When brittle cleavage along a (100) sheet of Ir solutes occupying Mo lattice sites in cubic Mo (Im-3m) (iridium sheet concentration 2.52/nm², equivalent to 1 in every 4 primitive planar cells, neutral supercell, split at an interlayer distance of 1.58 Å) is calculated with PBEsol on rescaled r2SCAN geometries (remark: the same calculation in r2SCAN missed its lab check; may be of another magnetic state), the change in the relaxed work of separation per Ir atom (its segregation energy from the crystal to the new surface, negative if it embrittles) is -1.53 eV and the relative change in the relaxed work of separation (from the pure crystal's) is -8.9 %.

We ran LDA on r2SCAN+rVV10 geometries on (001)-oriented polar orthorhombic Hf₀.₅Zr₀.₅O₂ (space group Pca2_1) between short-circuited titanium-terminated TiN(111) electrodes (thickness 8 cation planes, ordered alloy, NaCl-type TiN strained to the film, abrupt single-domain model, cubic fluorite as the polarization reference, top interface with 1/2 additional H per outermost cation, polarization up (toward the top)) (remark: not checked against measurements; the reference film became distorted at an interface; includes any change in the interface's reconstruction) and found that its energy change from the stoichiometric interface (relative to H2 at 0 K, uncorrected) is -0.54 eV per H added.

We ran harmonic transition-state theory on optB88-vdW//rev-vdW-DF2 on the reaction SiH3N(CH3)2* → SiH2N(CH3)2* + H* on Si-terminated NbSi2(10-12) precovered with 3.9 N(CH3)2 per nm² (1.53 nm² cell) (remark: the same calculation in rev-vdW-DF2 missed its lab check on clean surfaces' barriers; an adsorbed state may be short-lived; the layer rearranges into a higher form than its reference, and a lower one may exist; getting through the layer probably has a higher barrier; no saddle, as the path falls straight to the products; may be too fast, as any rise to the separated fragments isn't counted) and found that its log10 of the forward rate constant in s⁻¹ (200 °C) is 8.5, its log10 of the forward rate constant in s⁻¹ (300 °C) is 8.7 and its log10 of the forward rate constant in s⁻¹ (400 °C) is 8.9.

When a single interstitial W atom in a-Zr₂Al₂O₇ (q = +5, midgap Fermi level, mean over the most stable site in each supercell) is calculated with r2SCAN (remark: not checked against measurements; a learned potential made the glass), the solution energy (against bulk W) is 1.76 eV and the solution energy (against a free W atom) is -6.17 eV.

When the phosphorus-vacancy pair (P(Ge)–V(Si)) in zinc-blende Si₀.₅Ge₀.₅ (F-43m) (atomically ordered alloy, net magnetization 2 μB/cell (q = -1), 1 μB/cell (q = -2)) is calculated with DD-r2SCAN (remark: the spin is unsure; from an extrapolated curve; such barriers missed their lab check, and real ones can be far lower), the classical capture barrier from the configuration-coordinate curves (electron capture at charge -1) is 0.02 eV and the classical capture barrier from the configuration-coordinate curves (hole capture at charge -2) is 1.32 eV.

When the boron-hafnium pair (B(Si)–Hf(Si)) in low quartz (SiO₂) (charge 0, spin 1/2, about C1 symmetry, nucleus: Hf with 4 O at 1.90 to 2.03 Å, part of the defect, 2.03 Å from the atom with the most spin) is calculated with HSE06, the net spin on the atom (in its Voronoi cell) is 0.004 electrons, the net p spin on the atom (in its PAW sphere) is 0.002 electrons and the net d spin on the atom (in its PAW sphere) is -0.001 electrons.

We ran RPBE//rev-vdW-DF2 on the AlBr₂Cl* → AlBrCl* + Br* step on Al-terminated D0₂₃-ZrAl₃(110) and found that its activation barrier from the adsorbed reactant is 0.05 eV and its energy of the transition state relative to the gas-phase reactant is -1.38 eV.

We ran r2SCAN+rVV10 on HfO₂:Lu (Pca2₁, 6.25% cation-site substitution, 1.56% of O sites vacant for charge balance) (polar-phase (001) in-plane lattice, ε_∥ = -2%, this phase in its lowest-energy epitaxial orientation, single quasirandom Hf₃₀Lu₂O₆₃ supercell) and found that its volume per cation site is 33.27 Å³ and its mean in-plane stress (positive if tensile) is -1.2 GPa.

When the gas-phase dissociative electron attachment e⁻ + TeMe(OtBu) → Te(OtBu)⁻ + CH3 is calculated with r2SCAN-D4//ωB97X-D3(BJ) (remark: not checked against measurements), the thermochemical threshold energy at 0 K is 0.27 eV.

When a Ga atom (bonded to 4 O; 2.36 Å from the defect) at interstitial H (charge -1; as a hydroxyl; nearest metals Ga at 2.4 Å, In at 2.5 Å, In at 2.8 Å, In at 3.0 Å and In at 3.6 Å) in amorphous In-Ga-Zn oxide (In:Ga:Zn = 3:2:1) is calculated with LAK on r2SCAN geometries (remark: such values missed their lab check; a learned potential made the glass; it may ionize in a larger cell; metals trap two of the electrons, and in HSE06 such forms are almost never as stable as charge +1), the quadrupole coupling C_Q of ⁷¹Ga is -19.7 MHz.

We ran r2SCAN+rVV10 on neodymium-doped HfO₂, antipolar orthorhombic phase (Pbca), 6.25% of cation sites doped, 1.56% of oxygen sites vacant as compensation (polar-phase (001) in-plane lattice, ε_∥ = -2%, this phase in its lowest-energy epitaxial orientation, single quasirandom Hf₃₀Nd₂O₆₃ supercell) and found that its effective coordination number of Nd is 6.4, its mean bond length of Nd is 2.341 Å, its effective coordination number of Hf is 6.7, its mean bond length of Hf is 2.132 Å, its effective coordination number of O is 3.4 and its mean bond length of O is 2.135 Å.

We ran DD-PBE0 on HSE06 geometries on the boron-nitrogen pair (B(C)–N(C)) in 3C-SiC (F-43m) (3C polytype, charge +1, spin 1/2, about Cs symmetry, nucleus: Si with 3 C at 1.87 to 1.90 Å and 1 B at 1.98 Å, 1.98 Å from the atom with the most spin, mean of 2 alike) (remark: the isotropic part lacks core polarization) and found that its isotropic ²⁹Si hyperfine coupling a is -16.9 MHz and its axial ²⁹Si hyperfine coupling b (A∥ = a + 2b) is -15.8 MHz.

We ran r2SCAN+rVV10 on a top Hf atom (originally bonded to 6 F; already out on the surface, 6.3 Å from its lattice site) carrying 2 HCOO (the surface has 2 F fewer) on fluorinated (-111) surface of monoclinic HfO₂ with 18.3 F atoms per nm² (rebuilt surface, 1.31 nm² simulation cell) (remark: includes a rearrangement of the surface; the surface has many rebuilt forms, and lower ones may exist; the surface is metastable, as it has a lower form) and found that its Bader charge of the Hf atom is 2.86 e, its total Bader charge of the ligands is -1.30 e, its outward displacement of the Hf atom is -1.29 Å, its length of the Hf atom's shortest bond to the surface is 2.14 Å and its number of the Hf atom's remaining bonds to the surface is 4.

When N2O adsorbed on Ge(100)-(2×1), with one OH and one H on each dimer, and every OH on the same side of the row (coverage 0.78 per nm², intact) is calculated with r2SCAN+rVV10 (remark: not checked against measurements; at best metastable, as a reacted form is lower in r2SCAN+rVV10), the adsorption energy (negative if bound) is -0.30 eV.

We ran r2SCAN+rVV10 on a C atom (in C9H9O3Ru; bonded to 3 H and C) of the adsorbed product of the step Ru(dmbd)(CO)3 → C9H9O3Ru* + H* (Ru(dmbd)(CO)3 dissociates at a C-H bond of one of the diene's methyls; dmbd = 2,3-dimethylbutadiene) on p(2×2)-O/Pt(111) (0.25 ML, fcc hollow) (adsorption density 0.94 nm⁻²) (remark: the program warned about the relaxation's electronic state; the product may have lower forms) and found that its shortest bond length C-H is 1.09 Å, its longest bond length C-H is 1.10 Å, its bond length C-C is 1.49 Å and its height above the adsorbate-free surface's top heavy atom is 2.4 Å.

We ran ωB97X-D3(BJ) on gaseous TaCl3(OiPr)2 (name: trichlorodiisopropoxotantalum) and found that its Hirshfeld charge on the Ta atom is 0.72 e, its least positive Hirshfeld charge on one Cl atom is -0.23 e, its most positive Hirshfeld charge on one Cl atom is -0.18 e and its Hirshfeld charge on each isopropoxo ligand is -0.04 e.

We ran dielectric-dependent range-separated hybrid r2SCAN on substitutional NH₂ on the Te site in a freestanding 2H-MoTe₂ monolayer (remark: such values missed their lab check) and found that its transition level above valence band (+1/0) is 1.04 eV, its transition level below conduction band (+1/0) is 0.87 eV and its transition level relative to the vacuum level (+1/0) is -4.36 eV.

When an In atom (bonded to 5 O; 3.80 Å from the defect) at two interstitial H from a split H2 (charge 0; as one H on metal and a hydroxyl; the metals nearest to either H are Zn at 1.7 Å, Zn at 2.0 Å, In at 2.5 Å, In at 2.6 Å and In at 2.6 Å) in amorphous In-Ga-Zn-O (In:Ga:Zn = 5:1:3) is calculated with r2SCAN (remark: not checked against measurements; a learned potential made the glass; with the core hole its sign may differ), the initial-state In 1s binding-energy shift (relative to its element's mean in the defect-free film) is 0.09 eV and the initial-state In 1s binding-energy shift (relative to the same atom without the defect) is -0.07 eV.

We ran binary-encounter-Bethe (BEB) theory on G0W0 levels//ωB97X-D3(BJ) on gaseous SnF(OH) (name: fluoro(hydroxo)tin) (remark: not checked against measurements) and found that its total electron-impact ionization cross section at 12 eV is 0.156 Å², its total electron-impact ionization cross section at 15 eV is 0.865 Å², its total electron-impact ionization cross section at 20 eV is 2.36 Å², its total electron-impact ionization cross section at 30 eV is 4.47 Å², its total electron-impact ionization cross section at 50 eV is 6.33 Å² and its total electron-impact ionization cross section at 70 eV is 6.87 Å².

We ran TASK on r2SCAN+rVV10 geometries on a shorted capacitor of polar (Pca21) ZrO2 (001) between W(110) electrodes (8 cation planes thick, bcc W strained to fit the film, abrupt single-domain model, polarization counted from cubic fluorite, with 1/2 O added for each outermost cation at its top interface, at the bottom electrode) (remark: the same calculation in r2SCAN+rVV10 missed its lab check; includes any change in the interface's bonding) and found that its change in the electron barrier on polarization switching (pointing away from the electrode minus toward it) is -0.42 eV.

We ran r2SCAN+rVV10 on an unsupported (110) slab of rutile SnO₂ (space group P42/mnm) containing 6 cation layers (clean surface, 2×1 supercell) (remark: the same calculation in HSE06 missed its lab check; the k-mesh can miss a band edge) and found that its ionisation energy (from the bulk band edge, mean of both faces) is 8.28 eV.

When an In atom (bonded to 5 O; 3.51 Å from the defect) at an O vacancy holding one H (charge -1; as H on metal; the missing O was bonded to 1 In, 1 Ga and 1 Zn; nearest metals Ga at 1.5 Å, In at 1.8 Å, Zn at 2.1 Å, In at 3.6 Å and In at 3.6 Å) in amorphous In-Ga-Zn oxide (In:Ga:Zn = 2:1:1) is calculated with LAK on r2SCAN geometries (remark: such values missed their lab check, which had only other elements; a learned potential made the glass; it may ionize in a larger cell; metals trap two of the electrons, and in HSE06 such forms are almost never as stable as charge +1), the quadrupole coupling C_Q of ¹¹⁵In is 175 MHz.

We ran LC-ωPBE-D3(BJ)/SMD//B3LYP-D4 on the aqueous-phase Si-C oxidation of Si(OH)F₂-CH₂SiH₃ (cluster model of either SiC or SiCO) by H₂O₂ (stepwise oxidative pathway, 1 M etchant, 3 added explicit waters) (remark: this method missed its lab check; in ωB97M-V/SMD it lies below a neighboring minimum, so is no barrier from that side) and found that its Gibbs energy of the first transition state relative to the separated reactants (Si-O forms and H transfer, 25 °C) is 54.2 kJ/mol.

We ran HSE06-D3(BJ)//r2SCAN+rVV10 on a neutral N atom on Ge's site in Cl-covered Ge(001)-2×1 (1.28 nm² cell) (remark: r2SCAN+rVV10 missed its lab check) and found that its segregation energy from the ninth atomic layer to the top atomic layer (negative if favourable) is 0.81 eV, its segregation energy from the ninth atomic layer to the third atomic layer (under a dimer row) (negative if favourable) is -0.57 eV, its segregation energy from the ninth atomic layer to the fourth atomic layer (under a dimer row) (negative if favourable) is -0.40 eV, its segregation energy from the ninth atomic layer to the sixth atomic layer (negative if favourable) is -0.04 eV and its segregation energy from the ninth atomic layer to the top atomic layer, with that site's Cl gone to the gas as ½ Cl2 (negative if favourable) is 0.04 eV.

When the reaction O-TaCl4* + H2O → O-TaCl3(OH)* + HCl (co-reactant's ligand exchange; following O-H* + TaCl5 → O-TaCl4* + HCl; the grafted Ta is bonded to one O of the surface; one surface proton has also moved) on a-Ta₂O₅ slab with a surface OH concentration of 4.7 per nm² (calculated in a cell of 1.27 square nanometers) is calculated with HSE06-D3(BJ)//r2SCAN+rVV10 (remark: one patch of a glass that a learned potential made; the reference surface relaxed to a lower form), the computed gap of the thin slab with its surface states (before the step) is 4.50 eV, the highest occupied level of the slab (before the step, relative to vacuum) is -8.49 eV, the lowest unoccupied level of the slab (before the step, relative to vacuum) is -3.99 eV, the computed gap of the thin slab with its surface states (after the step, with any gaseous product gone) is 4.79 eV, the highest occupied level of the slab (after the step, with any gaseous product gone, relative to vacuum) is -7.97 eV and the lowest unoccupied level of the slab (after the step, with any gaseous product gone, relative to vacuum) is -3.18 eV.

We ran PBEsol ΔSCF on r2SCAN geometries on an O atom (bonded to 1 Si at 1.68 Å, 2 Hf at 2.18 to 2.26 Å and 1 Ti at 2.34 Å; bonded to the added Si; 2.3 Å into the monoclinic HfO2(010) from the electrode's outer plane) at Si on Hf's site (3.1 Å into the monoclinic HfO2(010) from the electrode's outer plane) in a stack of monoclinic HfO2(010) between TiN(001) electrodes (remark: atoms' shifts narrowly missed their lab check; one small model of the interface; the stack has a lower, rebuilt form; includes a wider rearrangement of the stack; the oxide's binding energies are probably too high) and found that its core-level O 1s binding energy (from the Fermi level, calibrated to one measured line) is 532.69 eV.

When substitutional indium on the aluminum site in cubic ScAl (Pm-3m) (rich limits from the elemental reference phases or the onset of spontaneous vacancy formation, neglecting secondary compound phases) is calculated with optB86b-vdW on r2SCAN geometries (remark: not checked against measurements), the solution energy (Sc-rich, In from bulk In) is -0.74 eV and the solution energy (Al-rich, In from bulk In) is 0.21 eV.

When the aqueous cleavage of the Ga-N bond of Ga(OH)2(H2O)-NHGa(OH)2(H2O) (a cluster model of GaN) by HF with H3O⁺ (3 further explicit waters, etchant at 1 mol/L, its parts already together, a path on which the metal first binds the new group) is calculated with PBE0-D3(BJ)/SMD//B3LYP-D4 (remark: this method missed its lab check; rough, as its top isn't a saddle; the metal has fewer neighbors than in many solids, so may react far more easily than its film; the metal may hold too few waters; ωB97M-V's barriers on metals are below measured ones; forms with a further bridge, which can be much lower, were left out), the Gibbs energy barrier at 25 °C (largest rise from the reactants or any minimum reached first) is 65.0 kJ/mol and the log10 of the Eyring rate per bond in s⁻¹ (25 °C, 1 mol/L of preassociated etchant) is 1.4.

When SiH3SiHSiH3 adsorbed on Si-terminated tetragonal WSi2(112) precovered with 18.5 W per nm² (1.24 nm² cell) is calculated with rev-vdW-DF2 (remark: an adsorbate has partly split; an adsorbed state may be short-lived; the layer is metastable), the shortest bond from adsorbate Si to surface W is 2.55 Å, the shortest bond from adsorbate H to surface W is 1.78 Å, the longest Si-H bond length within the adsorbate is 1.81 Å and the longest Si-Si bond length within the adsorbate is 2.68 Å.

We ran HSE06 on the arsenic-arsenic pair (As(Si)–As(Si)) in Si-I (total magnetic moment 1 μB for q = +1 and 0 μB for q = 0) (remark: it has rearranged away from the named sites; the pair isn't bound at some charges; such values missed their lab check) and found that its relaxation energy (charge +1, from the geometry of charge 0) is 0.77 eV and its relaxation energy (charge 0, from the geometry of charge +1) is 0.13 eV.

When H_i near the interfaces of the HfO₂/SiO₂/Si(110) stack (1.2 Å into the Si from interface 1, the upper (110) face of Si against SiO2, bonded to 1 O at charge +1, bonded to 1 Si at charge -1) is calculated with HISS (remark: one site in one model; its depth differs with its charge; the same calculation in HSE06 missed its lab check), the effective correlation energy U (charge 0) is 0.08 eV.

When an Os adatom on Cu(100) is calculated with r2SCAN+rVV10, the distance to the nearest Cu atom (at its lowest site) is 2.41 Å, the height above the clean surface's outermost atom (at its lowest site) is 1.57 Å, the Bader charge (at its lowest site) is -0.23 e and the magnitude of its Hirshfeld spin moment (at its lowest site) is 2.34 μB.